r2SCAN run on Mo₉Ge in C2/m finished: volume = 15.5 Å³ per atom